Computed values

compound, case, method, remark, result
a-SiO2 with an OH site density of 4.1 sites/nm², "reaction O-H* + HfCp2Me2 → O-Hf(C5H5)2Me* + CH4 (HfCp2Me2 = bis(cyclopentadienyl)dimethylhafnium), surface cell area 1.45 nm², p = 10 Pa", transition-state theory on r2SCAN+rVV10, not checked against measurements; one patch of a glass that a learned potential made; the slab has a lower form, Arrhenius activation energy of desorption of the gaseous product (250 °C) 0.05 eV; log10 of the prefactor of desorption of the gaseous product in s⁻¹ (250 °C) 12.6; log10 of the rate constant of desorption of the gaseous product in s⁻¹ (250 °C) 12.1
amorphous HfO2 with 6.7 OH per nm², "reaction O-H* + HfCp2Cl2 → O-Hf(C5H5)2Cl* + HCl (HfCp2Cl2 = dichlorobis(cyclopentadienyl)hafnium), 1.19 nm² cell, gas at 10 Pa", transition-state theory on ωB97M-V//r2SCAN+rVV10, not checked against measurements; one patch of a glass that a learned potential made, Arrhenius activation energy of desorption of the gaseous product (250 °C) 0.37 eV; log10 of the rate constant of desorption of the gaseous product in s⁻¹ (250 °C) 11.6
"Cu(100), with half a layer of Cl in fourfold hollows (c(2×2))", "reaction Cl* + H2 → H* + HCl, 1.01 nm² cell, gas at 10 Pa", transition-state theory on r2SCAN+rVV10, not checked against measurements, Arrhenius activation energy of desorption of the gaseous product (250 °C) 0.10 eV; log10 of the prefactor of desorption of the gaseous product in s⁻¹ (250 °C) 12.8; log10 of the rate constant of desorption of the gaseous product in s⁻¹ (250 °C) 11.9
amorphous Si3N4 with 4.3 NH2 and 4.3 NH per nm², "reaction CH3O3S* + H* → MeSO3H at a full inhibitor layer of methanesulfonic acid (bound by MeSO3H + NH2* → CH3SO3* + NH3; 3.4 per nm²), 1.16 nm² cell", transition-state theory on rev-vdW-DF2//r2SCAN+rVV10, r2SCAN+rVV10 missed its lab check on layers' densities and losses; its edge-sharing tetrahedra may be unusually reactive; one patch of a glass that a learned potential made; the slab has a lower form, Arrhenius activation energy of desorption of the gaseous product (250 °C) 0.98 eV; log10 of the rate constant of desorption of the gaseous product in s⁻¹ (250 °C) 7.9
a-Al2O3 with an OH site density of 7.2 sites/nm², "reaction O-H* + SiH3Cl → O-SiH3* + HCl, surface cell area 1.11 nm², p = 10 Pa", transition-state theory on ωB97M-V//r2SCAN+rVV10, not checked against measurements; one patch of a glass that a learned potential made; other bonds change too; the slab has a lower form, Arrhenius activation energy of desorption of the gaseous product (250 °C) 0.12 eV; log10 of the rate constant of desorption of the gaseous product in s⁻¹ (250 °C) 12.9
amorphous TiO2 with 4.1 OH per nm², "reaction O-H* + Hf(NMe2)4 → O-Hf(NMe2)3* + HNMe2 (Hf(NMe2)4 = tetrakis(dimethylamido)hafnium) at a full inhibitor layer of trimethoxy(propyl)silane (bound by Si(nPr)(OMe)3 + H* → SiC5H13O2* + CH4O; 2.0 per nm²), 1.46 nm² cell, gas at 10 Pa", transition-state theory on optB88-vdW//r2SCAN+rVV10, not checked against measurements; one patch of a glass that a learned potential made; other bonds change too; with estimated vibrations, Arrhenius activation energy of desorption of the gaseous product (250 °C) 0.75 eV; log10 of the rate constant of desorption of the gaseous product in s⁻¹ (250 °C) 10.8
"native oxide of tungsten, modeled as amorphous WO3 with 4.1 OH per nm²", "reaction OH* + Hacac → acac* + H2O (Hacac = acetylacetone (enol)), surface cell area 1.46 nm², p = 10 Pa", transition-state theory on r2SCAN+rVV10, not checked against measurements; one patch of a glass that a learned potential made; other bonds change too; with estimated vibrations, Arrhenius activation energy of desorption of the gaseous product (250 °C) 0.63 eV; log10 of the prefactor of desorption of the gaseous product in s⁻¹ (250 °C) 16.4; log10 of the rate constant of desorption of the gaseous product in s⁻¹ (250 °C) 10.4
"Co native oxide surface model: wurtzite CoO(0001), 5.7 OH/nm², all bridging", "reaction C6H6N* + H2O → aniline + OH* at a full inhibitor layer of aniline (bound by aniline + OH* → C6H6N* + H2O; 3.6 per nm²), surface cell area 1.40 nm², p = 10 Pa", transition-state theory on HSE06-D3(BJ)//r2SCAN+rVV10, r2SCAN+rVV10 missed its lab check on layers' densities and losses, Arrhenius activation energy of desorption of the gaseous product (250 °C) 0.89 eV; log10 of the rate constant of desorption of the gaseous product in s⁻¹ (250 °C) 10.1; log10 of the reaction probability per collision (250 °C) -2.3
amorphous Ta2O5 with 4.7 OH per nm², "reaction O-H* + Hf(NMe2)4 → O-Hf(NMe2)3* + HNMe2 (Hf(NMe2)4 = tetrakis(dimethylamido)hafnium) at a full inhibitor layer of trimethoxy(propyl)silane (bound by Si(nPr)(OMe)3 + H* → SiC5H13O2* + CH4O; 1.6 per nm²), less one molecule per cell,, 1.27 nm² cell, gas at 10 Pa", transition-state theory on ωB97M-V//r2SCAN+rVV10, not checked against measurements; one patch of a glass that a learned potential made; the slab has a lower form; with estimated vibrations, Arrhenius activation energy of desorption of the gaseous product (250 °C) 0.80 eV; log10 of the rate constant of desorption of the gaseous product in s⁻¹ (250 °C) 10.6
"AlN(0001) with every outermost Al atom capped, 75% by NH2 and 25% by NH3", "reaction N-H* + MoOF4 → N-MoOF3* + HF, surface cell area 1.00 nm², p = 10 Pa", transition-state theory on r2SCAN+rVV10, not checked against measurements; other bonds change too; the polar slab has an unscreened field; with estimated vibrations, Arrhenius activation energy of desorption of the gaseous product (250 °C) 0.66 eV; log10 of the prefactor of desorption of the gaseous product in s⁻¹ (250 °C) 15.3; log10 of the rate constant of desorption of the gaseous product in s⁻¹ (250 °C) 8.9
hydroxylated m-ZrO2(-111) surface (4.5 bridging OH/nm²), "reaction O-H* + MoO2Br2 → O-MoO2Br* + HBr, surface cell area 1.33 nm², p = 10 Pa", transition-state theory on optB88-vdW//r2SCAN+rVV10, not checked against measurements; with estimated vibrations, Arrhenius activation energy of desorption of the gaseous product (250 °C) 0.42 eV; log10 of the rate constant of desorption of the gaseous product in s⁻¹ (250 °C) 12.5
Cu2O(100) with 5.6 bridging OH per nm² (a model of copper's native oxide), "reaction O-H* + Ru(EtCp)(dmpd) → O-Ru(EtCp)* + Hdmpd (Ru(EtCp)(dmpd) = (2,4-dimethylpentadienyl)(ethylcyclopentadienyl)ruthenium), 1.43 nm² cell, gas at 10 Pa", transition-state theory on HSE06-D3(BJ)//r2SCAN+rVV10, not checked against measurements, Arrhenius activation energy of desorption of the gaseous product (250 °C) 0.74 eV; log10 of the rate constant of desorption of the gaseous product in s⁻¹ (250 °C) 12.5